Task: estimate the SevenNet-0 (machine-learned potential) result for CsBaCO3F (P-6m2).
Answer: formation energy per atom -2.4 eV/atom

Q: What does GGA-PBEsol give for Fe2CuAl3 (#123) (+0.75% [110] uniaxial strain) (remark: without LO-TO splitting)?
A: The top zone-centre optical mode is 381 cm⁻¹.

Task: estimate the PET-OMat-S (machine-learned potential) result for CoPdAu2In (#156) (remark: not the ground state).
Answer: lowest zone-center optical phonon frequency (negative if imaginary) 72.42 cm⁻¹

Q: What does HISS give for ScZrIr2 (#12)?
A: The cell volume per atom is 17 Å3/atom.

Q: What does rVV10 give for 2H-WSe2 ([11-20], [1-100] shear strain component = +1.2%)?
A: The computed min. direct gap is 1.397 eV.
Measurements on unstrained WSe2 (2H, P63/mmc) find a smallest direct gap of 1.71 eV (77 K, A exciton transition energy, exciton binding not added).

Q: What does HSE give for Nb2Zr4B3C (#5)?
A: The computed band gap is 0.0 eV.

Task: estimate the HSE result for TaRuCu4 (F-43m).
Answer: lowest zone-center optical phonon frequency (negative if imaginary) 104.0 cm⁻¹

Task: estimate the GGA-PBEsol result for Al3As2Sb (#156) (remark: doubtful).
Answer: static dielectric constant 13

Task: estimate the r²SCAN result for MgSc2GeO6 (#164).
Answer: cell volume per atom 12 Å3/atom

Task: estimate the HSE12 result for CIN (#160) (P = 3 GPa).
Answer: computed band gap 5.7 eV

Q: What does PET-OMAD-S (machine-learned potential) give for Mg3Hf2ZrPd6 (#71)?
A: The formation energy per atom is -0.7 eV/atom.

Task: estimate the LDA result for MgCdS2 (#160).
Answer: cell volume per atom 23 Å3/atom

Q: What does GGA-PBEsol give for Ta2RuAl3 (#194)?
A: The bulk modulus is 191 GPa.

Q: What does GGA-PBEsol give for ZnTlAs3O6 (#146) (remark: doubtful)?
A: The hole conductivity effective mass (directional harmonic mean) is 1.146 m_0.

Task: estimate the AM05 result for KAg2VO4 (#121) (remark: without LO-TO splitting).
Answer: top zone-centre optical mode 762 cm⁻¹

Q: What does MS-PBEl give for Zr8Co2NiPt (P422)?
A: The D(E) averaged from about 0.4 eV below to about 0.4 eV above EF is 1.194 states/eV per atom.